Computed values

According to DFT (r2SCAN), an O atom (bonded to 2 Ga and 1 Zn; 2.84 Å from the defect) at an O vacancy holding one H (charge -1; as H on metal; the missing O was bonded to 2 In and 1 Ga; nearest metals Ga at 1.8 Å, In at 2.2 Å, In at 2.5 Å, Ga at 3.2 Å and In at 3.5 Å) in a-InGaZnO4 (low density, 5.24 g/cc) (remark: such values missed their lab check; a learned potential made the glass; metals trap two of the electrons, and in HSE06 such forms are almost never as stable as charge +1; includes a lasting rearrangement of the glass) has a quadrupole coupling C_Q of ¹⁷O of 5.35 MHz and a field-gradient asymmetry η of 0.64.